compound	symmetry	case	theory	remark	energy of formation [eV/atom]	experiment
LaCeIr2Ga6	Amm2, no. 38	-	DFT-r2SCAN	-	-0.71	-
ordered Cd0.8Hg0.2O	I4/m, no. 87	-	SevenNet-0 (machine-learned potential)	-	-0.87	-
Ga2In2B2AsSb5	Pmm2, no. 25	-	DFT-r2SCAN	-	0.04	-
WHfTiS6	P312, no. 149	-	DFT (LDA)	doubtful	-1.13	-
SrInAlTe4	P4/nbm, no. 125	-	DFT-HSE06	-	-0.96	-
ordered AlP0.5As0.5	I-42d, no. 122	-	PET-MAD-S 1.6 (machine-learned potential)	-	-0.67	-
ordered W0.5Mo0.5SSe	P2/m, no. 10	2D slab, number of layers: 1	vdW-DF2	doubtful: it includes the strain energy of another functional's geometry	-0.49	-
ordered Mg0.5Zn0.5HfPt2	R-3m, no. 166	-	PET-OMat-S (machine-learned potential)	-	-0.94	-
CdTe	Pbca, no. 61	-	r²SCAN+D3(BJ)	doubtful: it includes the strain energy of another functional's geometry	-0.46	CdTe (ZnS type, F-43m): formation enthalpy = -24.33 kcal/mol (298 K)
LaFI2	P63/mmc, no. 194	2D slab, number of layers: 1	r²SCAN+D3(BJ)	-	-2.88	-
Cs4CrSe3S	Cm	-	DFT-PBEsol	-	-0.96	-
ordered Ba0.5Sr0.5SnO2	Pmm2, no. 25	-	DFT-r2SCAN	-	-2.14	-
Nb5Pd2	I4/mmm, no. 139	-	r²SCAN+SOC	doubtful: it includes the strain energy of another functional's geometry	-0.20	-
ordered Al0.75In0.25Se	Cm, no. 8	-	PET-OMat-S (machine-learned potential)	doubtful: it includes the strain energy of another functional's geometry	-0.65	-
BaCdS2	Pnma, no. 62	-	DFT (LDA)	-	-1.58	-
ZrPd2Cu	Pmmn, no. 59	-	DFT-PBEsol	-	-0.62	-